DFT results

rhenium (P6$_{3}$/mmc), Ca solute
functional: RPBE on r²SCAN geometries
remark: the same calculation in r2SCAN missed its lab check on differences between solutes; may not be converged with the cell's size; this route is in doubt
equilibrium activation energy for diffusion by the vacancy mechanism, relative to its most stable site: 3.85 eV

osmium (P6$_{3}$/mmc), Ga solute
functional: PBEsol on r²SCAN geometries
remark: the same calculation in r2SCAN missed its lab check on differences between solutes
equilibrium activation energy for diffusion by the vacancy mechanism, relative to its most stable site: 6.03 eV